orthorhombic Ag2O3 [Fdd2, #43], (100)-oriented surface, on: anion; r²SCAN; ΔE_H* (anion site) -2.14 eV
orthorhombic MoV2O8 [Pmn21, #31], (010)-oriented surface, on: anion; r²SCAN+U; ΔE_H* (anion site) -1.12 eV
monoclinic MnCaGeO5 [C2/c, #15], (100)-oriented surface, on: anion; r²SCAN+U; ΔE_H* (anion site) -2.11 eV
Li2MgNi3O8 [P4332], (100) surface, on: anion; r²SCAN; ΔE_H* (anion site) -2.71 eV
orthorhombic VTaO5 [Pnma, #62], (010)-oriented surface, on: anion; r²SCAN+U; ΔE_H* (anion site) -1.21 eV
triclinic Nb5Hf2AlSc3MnO24 [P-1, #2], (010)-oriented surface, on: anion; r²SCAN; ΔE_H* (anion site) -0.32 eV
spinel Mn2MgO4 [I41/amd, #141], (001)-oriented surface, on: anion; r²SCAN; ΔE_H* (anion site) 0.32 eV
gamma′-V2O5 [Pnma, #62], (100)-oriented surface, on: anion; r²SCAN+U; ΔE_H* (anion site) -0.87 eV
PbZr2O6 [P21/c], (31-1) surface, on: anion; r²SCAN; ΔE_H* (anion site) -2.04 eV
Li4NiSn4O12 [Pc], (100) surface; r²SCAN; ΔE_H* (anion site) -2.53 eV
orthorhombic V10BaO15 [Cmce, #64], (210)-oriented surface; r²SCAN+U; ΔE_H* (anion site) -0.06 eV
monoclinic Nb5In4CuO20 [P2/c, #13], (010)-oriented surface; r²SCAN; ΔE_H* (anion site) -2.37 eV